{"compound": "α-cristobalite SiO2(101) with 4.9 single silanols per nm²", "system": "band of the skeletal bend at N bonded to two C and Si (mixed with the skeletal bend at Si bonded to two C, N and O; rock of CH3 bonded to C; one mode per cell) at the reacting site after the step O-H* + SiMe3(NEt2) → O-SiMe2(NEt2)* + CH4, 1.6 nm² cell", "method": "r²SCAN+rVV10", "remark": "not checked against measurements; the product may have lower forms", "IR intensity per cell with the field normal to the surface [km/mol]": 36}